DFT results

DFT-r2SCAN run on Cu2ZnO4 (space group I41/a), at 600 K finished: lattice thermal conductivity (a) = 4.1 W/(m K), lattice thermal conductivity (b) = 4.1 W/(m K), lattice thermal conductivity (c) = 5.2 W/(m K)
r²SCAN+U run on TaNiO4 (space group I41md), T = 600 K finished: lattice thermal conductivity = 4.0 W/(m K), isotopically pure lattice thermal conductivity = 4.0 W/(m K), lattice thermal conductivity in 100 nm grains = 3.1 W/(m K), lattice thermal diffusivity = 1.1 mm²/s, isochoric heat capacity = 3.57 MJ/(m³ K), heat capacity weighted anharmonic linewidth percent of frequency = 4.2
r²SCAN+U run on magnesioferrite (Fe2MgO4), T = 300 K finished: lattice thermal conductivity = 22 W/(m K), isotopically pure lattice thermal conductivity = 22 W/(m K), lattice thermal conductivity in 100 nm grains = 9.5 W/(m K), lattice thermal diffusivity = 7.4 mm²/s, isochoric heat capacity = 2.90 MJ/(m³ K), heat capacity weighted anharmonic linewidth percent of frequency = 1.7
r²SCAN+rVV10 run on VCrS4 (space group P-6m2), T = 300 K finished: lattice thermal conductivity = 48 W/(m K), isotopically pure lattice thermal conductivity = 49 W/(m K), lattice thermal conductivity in 100 nm grains = 23 W/(m K), lattice thermal diffusivity = 24 mm²/s, isochoric heat capacity = 2.03 MJ/(m³ K), heat capacity weighted anharmonic linewidth percent of frequency = 0.42
DFT-r2SCAN run on AlFeGd3S7 (space group P63), T = 300 K finished: lattice thermal conductivity (a) = 0.57 W/(m K), lattice thermal conductivity (b) = 0.57 W/(m K), lattice thermal conductivity (c) = 1.0 W/(m K)
DFT-r2SCAN run on In4MgCaS8 (space group R3m), T = 300 K finished: lattice thermal conductivity = 1.9 W/(m K), isotopically pure lattice thermal conductivity = 1.9 W/(m K), lattice thermal conductivity in 100 nm grains = 1.3 W/(m K), lattice thermal diffusivity = 1.2 mm²/s, isochoric heat capacity = 1.61 MJ/(m³ K), heat capacity weighted anharmonic linewidth percent of frequency = 3.6
r²SCAN+rVV10 run on MgSb (space group Pbca), T = 300 K finished: lattice thermal conductivity (a) = 3.6 W/(m K), lattice thermal conductivity (b) = 2.7 W/(m K), lattice thermal conductivity (c) = 2.4 W/(m K)
DFT-r2SCAN run on MgGaAlO4 (space group P4122), at 600 K finished: lattice thermal conductivity (a) = 11 W/(m K), lattice thermal conductivity (b) = 11 W/(m K), lattice thermal conductivity (c) = 12 W/(m K)